Within SCAN, VNbO4 (F222) is found to have a total magnetic moment per atom of 0.33 Bohr magnetons per atom. Within revPBE, the (111) surface of Fe (Fm-3m) (5.9 Å film) is found to have a total magnetic moment per atom of 1.01 Bohr magnetons per atom. VO2 (I41/amd, No. 141) was studied in PBEsol, where its total magnetic moment per atom equals 0.33 Bohr magnetons per atom. Within PBE, a free-standing 2D crystal of CrSBr (Pmmn, No. 59) (2 monolayers) is found to have a total magnetic moment per atom of 1.00 Bohr magnetons per atom.